Calculated properties

Ca3CdF8 (Pm-3m) was studied in DFT-HSE06, where its theoretical smallest direct gap equals 7.52 eV.